DFT results

According to MS-PBEl, a vanadium-for-Ta substitution in TaTi<sub>3</sub>C<sub>2</sub>N<sub>2</sub> [R-3m, #166] (1 in 4) (remark: doubtful: it includes the strain energy of another functional's geometry) has a substitution energy of 0.34 eV.